DFT results

| Crystal | Symmetry | System | Method | Result |
|---|---|---|---|---|
| La2Se3 | R-3c | - | hybrid DFT (HSE06) | magnetic moment 0.00 μB per atom |
| SnRhNa | Pnma | - | DFT (r2SCAN) | magnetic moment 0.00 μB per atom |
| ZrHfScBa3O8F | Imma | - | hybrid DFT (HSE06) | calculated least direct gap 5.07 eV; density 6.62 g/cm³; energy above competing phases 9 meV/atom |
| ZrCuH | P4/nmm | (102) surface | DFT (r2SCAN) | surface energy 1.85 J/m² |
| Sn4Pt3Se4 | P1 | - | r²SCAN+rVV10 | density 9.29 g/cm³; energy above competing phases 23 meV/atom; cohesive energy 4.51 eV/atom |
| Al3MnSc2 | P6_3/mmc | - | DFT (r2SCAN) | bulk modulus 91 GPa |
| WTi2B5 | Cmcm | - | DFT (r2SCAN) | magnetic moment 0.00 μB per atom |
| BeZnMgTe3 | Cc | - | HSEsol | calculated least direct gap 3.06 eV; calculated band gap with spin-orbit coupling 2.69 eV; density 4.88 g/cm³; energy above competing phases 24 meV/atom |
| Hf26N35 | C2/m | hydrogen interstitial (H_i) | DFT (r2SCAN) | binding energy of one added H atom 2.58 eV; volume that one added H atom takes up -0.4 Å³; change of the cell's net moment with one H atom added -1.6 μB |
| Pd4CsTeSe | Amm2 | - | DFT (r2SCAN) | magnetic moment 0.00 μB per atom |
| Hf2Y3N5 | C2/m | - | DFT (r2SCAN) | shear modulus 156 GPa; Young's modulus 376 GPa |
| Eu2Ca3C3P2(010) surface | Pnma | - | DFT (r2SCAN) | adsorption energy of whole NH3 in r2SCAN -1.19 eV |